Calculated properties

DD-PBE0 on HSE06 geometries predicts that Ir on In's site in bixbyite In2O3 (Ia-3) (charge +1, spin 1/2, on the In site with 6 O at a mean 2.18 Å, about Ci symmetry, nucleus: In with 6 O at 2.11 to 2.29 Å, 3.35 Å from the atom with the most spin, mean of 2 alike) (remark: the sign means little, as η is near 1) has a quadrupole coupling eQVzz/h of ¹¹⁵In of -152 MHz.